DFT results

Calculations on a neutral Ag-on-Ni antisite in Ni2AgZnF8 (Cmmm) (24-atom cell, from the pure elements) with DFT-HSE06 (remark: not the ground state; doubtful: it includes the strain energy of another functional's geometry) yield a defect formation energy of 4.35 eV.

Calculations on a neutral boron antisite on the cobalt site (B_Co) in Co6Sc2B (Fm-3m) (36-atom cell, from the pure elements) with DFT-PBEsol yield a defect formation energy of -0.50 eV.

Calculations on a neutral gallium vacancy defect (Vac_Ga) in GaY2Si2 (P4/mbm) (30-atom cell, from the pure elements) with mBEEF (remark: doubtful: it includes the strain energy of another functional's geometry) yield a defect formation energy of 0.97 eV.

With DFT-PBEsol, we obtain for a neutral nickel vacancy defect (Vac_Ni) in Ga5NiSc (P4/mmm) (28-atom cell, from the pure elements) a defect formation energy of 1.58 eV.

With DFT-r2SCAN, we obtain for a neutral interstitial nitrogen atom (N_i) in Pt8Y2P (Cm) (33-atom cell, from the pure elements) a defect formation energy of 1.42 eV.

Calculations on a neutral nickel vacancy defect (Vac_Ni) (6-fold site) in Ni5PdSe8 (I-4m2) (28-atom cell, from the pure elements) with OFR2 (remark: doubtful: it includes the strain energy of another functional's geometry) yield a defect formation energy of 1.95 eV.

Calculations on a neutral aluminum antisite on the cobalt site (Al_Co) in Al2Co (P4/mmm) (24-atom cell, Al-rich) with DFT-PBEsol yield a defect formation energy of 1.34 eV.

With MS1, we obtain for a neutral tin vacancy defect (Vac_Sn) (site 2 of 3) in Sn5Pd2Mg4 (P2/m) (33-atom cell, from the pure elements) (remark: doubtful: it includes the strain energy of another functional's geometry) a defect formation energy of 0.87 eV.

Calculations on a neutral interstitial hydrogen atom (H_i) in Na2CsP (Pmmn) (32-atom cell, from the pure elements) with DFT (LDA) (remark: doubtful: it includes the strain energy of another functional's geometry) yield a defect formation energy of 0.04 eV.

Calculations on a neutral platinum antisite on the nickel site (Pt_Ni) in Al4Ni2PtCo (I4/mmm) (32-atom cell, from the pure elements) with DFT (LDA) (remark: doubtful: it includes the strain energy of another functional's geometry) yield a defect formation energy of -0.76 eV.

Calculations on a neutral zirconium vacancy defect (Vac_Zr) in Ni9TiZr2 (P4/mmm) (48-atom cell, from the pure elements) with DFT-PBEsol yield a defect formation energy of 3.03 eV.

With DFT-r2SCAN, we obtain for a neutral rubidium vacancy defect (Vac_Rb) in PtRb2H4 (P42/mnm) (56-atom cell, from the pure elements) a defect formation energy of 4.15 eV.